DFT results

compound	functional	E − E_initial [eV]
Si: silicon with 1 N and 2 O added, and 2 Si removed, in charge state −1, structure 30a18e	PBEsol	-0.42